{"formula": "α-cristobalite SiO2(101) with 4.9 single silanols per nm²", "case": "band of the O-H stretch of weakly hydrogen-bonded OH bonded to Si (the lower in wavenumber of 2 such; one mode per cell) at the reacting site before the step O-H* + Ir(EtCp)(cod) → O-Ir(cod)* + EtCpH (cod = 1,5-cyclooctadiene), 1.6 nm² cell", "xc": "DFT (PBEsol)", "mean internuclear distance r of the bonds taking part in the stretch [Å]": 0.984}